Q: What does PET-OMAD-S (machine-learned potential) give for TaAlSi [Fdd2]?
A: The lowest ω_opt(Γ) (< 0 if imaginary) is 87.39 cm-1.

Task: estimate the vdW-DF2 result for CaHgO2 [P6_3/mmc].
Answer: lowest ω_opt(Γ) (< 0 if imaginary) 24.74 cm-1